When a sheet of VHfS2Se2 (+1.5% biaxial strain in its plane) is calculated with GGA-PBE (remark: doubtful), the density of states N(E) averaged over approximately E_F ± 0.2 eV is 0.514 states/eV per atom, the maximum atom-resolved spin moment is 1.183 μ_B, the E(ε) − E(0) is 3.679 meV/atom and the mean normal membrane stress (tension positive) is 1.110 N/m. When BaSr2O3 (P-3m1) (-3% uniaxial strain along [0001]) is calculated with rigid-ion Morse (force field) (remark: without LO-TO splitting), the highest optical phonon frequency at Γ is 455 cm-1.